With transition-state theory on r2SCAN+rVV10 (no better than guessing on published processes), we obtain for the initial uptake of Hf(NO3)4 after the inhibitor bis(dimethylamino)dimethylsilane (100 Pa; a full layer wherever it stays) on bare W(110) as against amorphous SiO2 with 4.1 × 10¹⁴ OH/cm² (precursor supplied at 10 Pa) (remark: this method missed its lab check on sticking probabilities; first steps on ideal surfaces, not a film's selectivity; one patch of a glass that a learned potential made; the slab has a lower form; this approach missed its lab check on selectivity; uptake on SiO2 is rough; uptake on W(110) may be too high) a log10 of the uptake rate ratio of W(110) to SiO2 at 150 °C of 10.2, a log10 of the uptake rate ratio of W(110) to SiO2 at 250 °C of 8.8 and a log10 of the uptake rate ratio of W(110) to SiO2 at 350 °C of 8.2.